Calculated properties

| Compound | System | Theory | Remark | log10(net TOF / s⁻¹) at 150 °C, without competing reactions | log10(net TOF / s⁻¹) at 250 °C, without competing reactions | log10(net TOF / s⁻¹) at 350 °C, without competing reactions | log10(net TOF / s⁻¹) at 450 °C, without competing reactions |
|---|---|---|---|---|---|---|---|
| methyl-functionalized amorphous SiO<sub>2</sub> (model of SiOCH) with 2.8 Si-CH<sub>3</sub>/nm² and 1.4 OH/nm² | reaction O-H* + Hf(OiPr)4 → O-Hf(OiPr)3* + iPrOH (Hf(OiPr)4 = tetraisopropoxohafnium), 1.45 nm² supercell, gas pressure 10 Pa | transition-state theory on r2SCAN+rVV10 | this method missed its lab check on sticking probabilities; one patch of a glass that a learned potential made; the slab may have a lower form | 4.1 | 4.1 | 3.9 | 3.2 |